At the rev-vdW-DF2 level, the RhH(CO)4/Rh(111) adsorption system (remark: a bond is so stretched that an adsorbate may be little more than its pieces; some starts fell apart, so it may be short-lived) shows a zero-point energy change on adsorption of -0.05 eV, a net Bader charge on the adsorbate of -0.54 e, a work function change on adsorption (one adsorbate per 1.01 nm²) of 0.48 eV and a highest harmonic wavenumber of the adsorbate of 2039 cm-1.
According to r²SCAN ΔSCF, a Ga atom (neighbours O at 1.86, 1.87, 1.89, 2.07 and 2.21 Å; nearest metal Ga at 2.72 Å; 3.47 Å from the defect) at interstitial H (charge +1; as a hydroxyl; nearest metals Ga at 2.3 Å, Ga at 2.6 Å, Ga at 2.6 Å, Ga at 2.7 Å and Ga at 2.9 Å) in amorphous In-Ga-O with In:Ga = 1:5 (remark: not checked against measurements; a learned potential made the glass; without the cell's charged background, about 0.2 eV higher per unit of positive charge) has a core-level Ga 2p binding-energy shift (relative to its element's mean in the defect-free film) of 0.69 eV.
According to r²SCAN+rVV10, polar orthorhombic (Pca21) Hf0.5Zr0.5O2 with Zn on 3.12% of the cation sites and compensating vacancies on 1.56% of the O sites ((111) film at 0% biaxial strain, one quasi-random Zr16Hf15ZnO63 cell, single domain, axis 1 the long one and 3 along the polarization as counted from fluorite) has a clamped-ion piezoelectric constant e33 of 0.60 C/m², an internal-strain part of the piezoelectric constant e33 of -2.01 C/m² and a clamped-ion elastic constant C33 of 430 GPa.
At the HSE level, a gallium–oxygen divacancy (Vac_Ga–Vac_O) in InGaZnO4 (P2/m, no. 10) (Ga and Zn ordered in rows, charge 0, spin 1/2, on the O site with 2 Ga and 2 Zn at a mean 1.99 Å, about C1 symmetry, nucleus: Zn with 4 O at 1.91 to 2.00 Å, 2.34 Å from the atom with the most spin) (remark: the isotropic part lacks core polarization) shows an isotropic ⁶⁷Zn hyperfine coupling a of -24.0 MHz and an axial ⁶⁷Zn hyperfine coupling b (A∥ = a + 2b) of 2.89 MHz.
At the PBEsol + Landauer transport level, the fcc Cu(111) / Zr-terminated P6/mmm Zr4Al3(10-10) junction (from bottom to top, interface supercell of 15:3 surface cells, strain no more than 2.5%, close-packed rows 16° off those of the crystal before) (remark: the same calculation in r2SCAN missed its lab check on sharp joins of pure metals; an idealized interface) shows a specific resistance of 2.50 fΩ m², a mean electron reflection probability (incident from the lower Cu) of 78.9 %, a mean electron reflection probability (incident from the upper Zr4Al3) of 38.7 % and a Landauer conductance per area of 0.2350 ×10¹⁵ S/m².
At the B2GP-PLYP-D3(BJ)//ωB97X-D3(BJ) level, the gas-phase dissociation Nb(NtBu)(NEt2) → Nb(NEt2) + NtBu (remark: not checked against measurements; a ground state's spin is unsure) shows a bond dissociation energy at 0 K of 5.49 eV.
According to ωB97M-V//r²SCAN+rVV10, B2H6 adsorbed on Si(110), with one H on each top Si atom (1.25 nm² cell) (remark: not checked against measurements) has a molecular adsorption energy (negative if bound) of -0.23 eV.
According to optB88-vdW//r²SCAN+rVV10, the reaction SiH3Me → SiH2Me* + H* (SiH3Me = methylsilane) on Ge(100)-(2×1), with one H on each dimer atom (1.28 nm² cell) (remark: not checked against measurements) has a reaction energy (from the separated reactants to the adsorbed products) of -0.22 eV.
According to r²SCAN, the Al–Si complex (Al_Hf–Si_Hf) in m-HfO2 (C1 geometry, q = -1) has a mean distance from Si to 4 O neighbours (for the defect's Si) of 1.661 Å and a net spin moment of 0 μB.
According to LDA, Sr-substituted polar orthorhombic Hf0.5Zr0.5O2 with Sr on 3.12% of cation sites and 1.56% of the O sites vacant to compensate it (ε_biax = 0%, (111) film, one Zr16Hf15SrO63 SQS, monodomain, axes: 1 long, 3 along P (P = 0 in fluorite)) (remark: not checked against measurements) has a piezoelectric constant e33 of -1.61 C/m², a piezoelectric constant e31 of -1.04 C/m², a piezoelectric constant e32 of -1.60 C/m², a piezoelectric constant e15 of -0.15 C/m² and a piezoelectric constant e24 of 0.68 C/m².
At the RPBE//r²SCAN+rVV10 level, the reaction Y* + 3 F* + 3 Al(CH3)3(g) → Y vacancy + Y(CH3)3(g) + 3 AlF(CH3)2(g) at a top Y atom (originally bonded to 3 O and 3 F) on fluorinated (111) facet of bixbyite Y2O3 carrying 3.1 F per square nanometre (A = 1.94 nm² per surface cell) (remark: r2SCAN+rVV10 missed its lab check on which materials etch) shows an overall reaction energy per atom removed of 7.98 eV.
At the DLPNO-CCSD(T)/CBS//B3LYP-D4 plus ωB97M-V/SMD solvation level, Si–Si bond rupture in aqueous medium with F⁻ as the etching species (silicon represented by the cluster Si(SiH3)F2–SiH3) (3 added explicit waters, c(etchant) = 1 mol/L, associative path instead of the lowest path located) (remark: this method missed its lab check; rough, as a constrained structure stands in for a saddle) shows a Gibbs energy barrier at 25 °C (largest rise from the reactants or any minimum reached first) of 60.4 kJ/mol.